Calculated properties

| Compound | System | Theory | Remark | Initial-state part of the defect-induced Si 2p BE shift (same atom, with vs. without the defect) [eV] | Final-state component of the Si 2p CLS vs. the same atom in the defect-free cell [eV] |
|---|---|---|---|---|---|
| Si4O5N2 on Si(001) | Si atom (bonded to 1 F at 1.62 Å, 1 O at 1.62 Å and 2 Si at 2.32 to 2.35 Å; bonded to the added F; 1.1 Å into the Si from the interface) at a regular Si-Si bond with added F (charge 0; spin moment 1 μB; 0.9 Å into the Si from the interface) in a stack | PBEsol ΔSCF on HSE06 geometries | atoms' shifts narrowly missed their lab check; one small model of the interface; a bond of the stack has broken; the frozen core made Si's shifts 12% too large in test molecules | 0.37 | 0.40 |